Calculations on monoclinic Sr3CaSe8 in No. 3 (+1.6% uniaxial strain along [001]) with GGA-PBEsol yield a lowest optical phonon at the zone centre (negative if imaginary) of 50.39 cm⁻¹.

With GGA-PBEsol, we obtain for trigonal SrSnF6 in No. 149 (+5.4% shear strain between [11-20] and [1-100]) a lowest optical phonon at the zone centre (negative if imaginary) of 55.94 cm⁻¹, a mean electronic relative permittivity of 2.064 and a long-wavelength refractive index (mean over directions) of 1.437.

Calculations on orthorhombic CaLaRhCo in No. 38 with MACE-MPA-0 (machine-learned potential) (remark: doubtful: it relaxed to a cell whose proportions differ from the given one's by over 8%) yield a lowest optical phonon at the zone centre (negative if imaginary) of 64.39 cm⁻¹.

With GGA-PBEsol, we obtain for rhombohedral In4PSb3 in No. 160 (-3% biaxial strain in the (0001) plane) a lowest optical phonon at the zone centre (negative if imaginary) of 26.57 cm⁻¹.

Calculations on tetragonal LuZr4 in No. 87 with GGA-PBEsol yield a lowest optical phonon at the zone centre (negative if imaginary) of 93.86 cm⁻¹, a resistivity from phonons at 300 K (in the basal plane) of 56.09 μΩ cm, a resistivity from phonons at 300 K (along c) of 57.89 μΩ cm, an electron-phonon coupling constant λ of 1.155 and an electrons' mean free path at 300 K of 1.661 nm.

With r²SCAN, we obtain for monoclinic Mg5NbO6 in No. 12 (remark: doubtful: a missing or small moment may come from starting with too little spin, or none) a lowest optical phonon at the zone centre (negative if imaginary) of 130.3 cm⁻¹.

Calculations on monoclinic NaICl2 in No. 15 (+2% biaxial strain in the (001) plane, other dimensions held) with r²SCAN yield a lowest optical phonon at the zone centre (negative if imaginary) of 27.94 cm⁻¹.

With MACE-MPA-0 (machine-learned potential), we obtain for orthorhombic LaCuGaAl2 in No. 44 a lowest optical phonon at the zone centre (negative if imaginary) of 83.40 cm⁻¹.

With GGA-PBEsol, we obtain for trigonal RhPt2Ge2 in No. 164 a lowest optical phonon at the zone centre (negative if imaginary) of 36.49 cm⁻¹.

Calculations on monoclinic Hg2Ag3 in No. 12 (on the lattice of Au2Ag3) with MACE-MPA-0 (machine-learned potential) yield a lowest optical phonon at the zone centre (negative if imaginary) of 73.20 cm⁻¹.

With HSE, we obtain for tetragonal V2In in No. 139 a lowest optical phonon at the zone centre (negative if imaginary) of 163.9 cm⁻¹.

With GGA-PBEsol, we obtain for tetragonal Si7C in No. 115 (-1.6% biaxial strain in the (110) plane) a lowest optical phonon at the zone centre (negative if imaginary) of 92.84 cm⁻¹, a mean lattice thermal conductivity at 300 K of 32.77 W/(m K), a lattice thermal conductivity across the c axis at 300 K of 36.72 W/(m K), a lattice thermal conductivity along the c axis at 300 K of 24.87 W/(m K) and a mean lattice thermal conductivity at 300 K with a single isotope of each element of 33.59 W/(m K).

Calculations on rhombohedral MnCoF6 in No. 148 with HSE (remark: not the ground state) yield a lowest optical phonon at the zone centre (negative if imaginary) of 96.15 cm⁻¹.

With PET-MAD-S 1.6 (machine-learned potential), we obtain for tetragonal Zr2Cu2GeSiP2 in No. 115 a lowest optical phonon at the zone centre (negative if imaginary) of 102.9 cm⁻¹.

Calculations on trigonal Ga3AlN3P in No. 156 with MACE-MPA-0 (machine-learned potential) yield a lowest optical phonon at the zone centre (negative if imaginary) of 78.69 cm⁻¹.

With SOGGA, we obtain for Au2ZnGe in Fm-3m a lowest optical phonon at the zone centre (negative if imaginary) of 71.25 cm⁻¹.

Calculations on hexagonal FeGa2Si in No. 194 (-2.4% biaxial strain in the (0001) plane) with r²SCAN yield a lowest optical phonon at the zone centre (negative if imaginary) of 109.5 cm⁻¹.

Calculations on WMo2S2Se4 in Cm (+2.4% uniaxial strain along [010], other dimensions held) with GFN1-xTB (tight binding) yield a lowest optical phonon at the zone centre (negative if imaginary) of 77.58 cm⁻¹.

With GGA-PBEsol, we obtain for CsAgCdTe2 in I-4m2 a lowest optical phonon at the zone centre (negative if imaginary) of 25.86 cm⁻¹.

Calculations on tetragonal Sc4RuCo in No. 97 with SOGGA yield a lowest optical phonon at the zone centre (negative if imaginary) of 75.61 cm⁻¹.

With r²SCAN, we obtain for monoclinic CdZn2Te3 in No. 9 a lowest optical phonon at the zone centre (negative if imaginary) of 36.97 cm⁻¹, a mean electronic relative permittivity of 7.786 and a long-wavelength refractive index (mean over directions) of 2.790.

Calculations on tetragonal NaBHfO4 in No. 82 (on the lattice of NaBTiO4) with r²SCAN yield a lowest optical phonon at the zone centre (negative if imaginary) of 103.8 cm⁻¹.

Calculations on orthorhombic YScN2 in No. 59 (+1.5% biaxial strain in the (001) plane, other dimensions held) with r²SCAN (remark: doubtful: two programs disagree under PBEsol) yield a lowest optical phonon at the zone centre (negative if imaginary) of 59.78 cm⁻¹.

Calculations on cubic MgPd2In in No. 225 (on the lattice of TiPd2In) with HISS yield a lowest optical phonon at the zone centre (negative if imaginary) of 115.2 cm⁻¹.